Calculated properties

HSE06 gives Sc2VMoO6 (space group R3) a highest Mo on-site moment magnitude within atom-centered spheres of 1.66 μB and a highest V on-site moment magnitude within atom-centered spheres of 1.55 μB.

HSE06 predicts that Ac5Pd2O12 (space group C2/m) has a highest O on-site moment magnitude within atom-centered spheres of 0.14 μB and a highest Pd on-site moment magnitude within atom-centered spheres of 0.12 μB.

HSE06 gives ScV(PO4)2 (space group C2/m) a highest V on-site moment magnitude within atom-centered spheres of 1.53 μB.

HSE06 gives Sr4LaMn5O13 (space group P2/m) a highest Mn on-site moment magnitude within atom-centered spheres of 3.33 μB.

HSE06 predicts that SrCoF4 (space group I4_1/a) has a highest Co on-site moment magnitude within atom-centered spheres of 2.59 μB.

HSE06 predicts that Ba2LaZnSe5 (space group Cmc2_1) has a highest Se on-site moment magnitude within atom-centered spheres of 0.32 μB.

HSE06 predicts that Rb2AgF6 (space group C2/m) has a highest Ag on-site moment magnitude within atom-centered spheres of 0.38 μB and a highest F on-site moment magnitude within atom-centered spheres of 0.24 μB.

HSE06 predicts that Na3Fe(SO4)3 (space group R-3) has a highest Fe on-site moment magnitude within atom-centered spheres of 4.12 μB.

HSE06 gives MnFe2F6 (space group P4_2/mnm) a highest Mn on-site moment magnitude within atom-centered spheres of 4.24 μB and a highest Fe on-site moment magnitude within atom-centered spheres of 3.47 μB.

HSE06 gives PbMoF5 (space group C2/c) a highest Mo on-site moment magnitude within atom-centered spheres of 1.71 μB.

HSE06 gives Zn2NiF6 (space group C2/m) a highest Ni on-site moment magnitude within atom-centered spheres of 1.76 μB.

HSE06 gives AgCu2F4 (space group C2/c) a highest Cu on-site moment magnitude within atom-centered spheres of 0.70 μB.

HSE06 gives Mg14CrVO16 (space group Pmmm) a highest Cr on-site moment magnitude within atom-centered spheres of 3.16 μB and a highest V on-site moment magnitude within atom-centered spheres of 2.14 μB.

HSE06 gives RbMnICl2 (space group P2_1/m) a highest Mn on-site moment magnitude within atom-centered spheres of 4.33 μB.

HSE06 predicts that Tl2PbNiF6 (space group Pmmn) has a highest Ni on-site moment magnitude within atom-centered spheres of 1.75 μB.

HSE06 gives NaTlCo2Cl8 (space group P-1) a highest Co on-site moment magnitude within atom-centered spheres of 2.92 μB and a highest Cl on-site moment magnitude within atom-centered spheres of 0.18 μB.